First-principles data

WVO4 (space group P-6m2), N substituting for O (next to 3 V), 1 in 16 | PBE+D3(BJ) | DOS within ~0.4 eV of E$_{F}$: 0.235 states/eV per atom | spin polarization near the Fermi level: -5.05 % | net spin magnetization integrated over the cell: 2.72 μ_B | highest spin moment of any atom: 0.694 μ_B
Sr$_{3}$Ca$_{5}$ intermetallic (space group I4/mmm, No. 139) | DFT (PBEsol) | DOS within ~0.4 eV of E$_{F}$: 1.235 states/eV per atom